Computed values

PBE0-D3(BJ) on r2SCAN+rVV10 geometries predicts that the reaction Zr-O + NH3 → Zr-NH2 + H-O of one molecule with one Zr-O bond in amorphous-phase ZrSiO<sub>4</sub> (at one representative 2.19 Å Zr–O bond, attacked Zr coordinated by 7 O, leaving O by 1 Si and 2 Zr at 102° and 105° to that bond) (remark: barely checked against measurements; a learned potential made the glass; other bonds change too; probably about 0.2 eV too low, to judge by coupled cluster on molecules; the search is unsure in glasses with a metal; leaves out any barrier to the bond's final parting; includes a lasting rearrangement of the glass) has a transition-state energy relative to the gas-phase molecule and pristine glass of 1.85 eV.
DD-r2SCAN gives a C-for-O substitution neighboring a C-for-Si substitution in alpha-quartz O<sub>2</sub>Si (P3<sub>2</sub>21, No. 154) (lowest-energy configuration for each charge state) (remark: depends on the cell's size; not checked against measurements) an Ω<sub>rel</sub> at q = 0 of -6.6 Å^3, a formation energy sensitivity to equibiaxial tensile strain in the (001) plane for the defect with charge 0, ∂E<sub>form</sub>/∂ε of 114 meV/%, a strain derivative of the defect formation energy for uniaxial stress along [100] (tensile strain positive), charge state 0, minimum over defect orientations of 11 meV/% and a rate of change of the formation energy with uniaxial-stress tensile strain along [100], q = 0, highest value over orientations of 103 meV/%.
harmonic transition-state theory on RPBE//rev-vdW-DF2 gives the reaction IrCl(CO)* → IrCl* + CO* on Si-terminated IrSi(011) (axes b < a < c) precovered with 2.5 Cl per nm² (simulation cell of 1.57 nm² in the surface plane) a log10 of the reverse rate coefficient in s⁻¹ per surface site at 300 °C, for unit coverages of the reacting species of 10.5.
r2SCAN on r2SCAN+rVV10 geometries gives the reaction Si-N + H2S → Si-SH + H-N of one molecule with one Si-N bond in amorphous SiOCN with 11% H (modelled as Si40O40N18C10H14) (at one 1.74 Å bond picked for a low transition state, with the attacked Si bonded to 1 O, 1 N and 2 C, and the leaving N to 1 H and 2 Si at angles of 113° and 121° to the bond) (remark: not checked against measurements; the glass is a bond-switching model) a pre-reactive complex energy relative to the separated reactants (free molecule and empty glass) of -0.10 eV.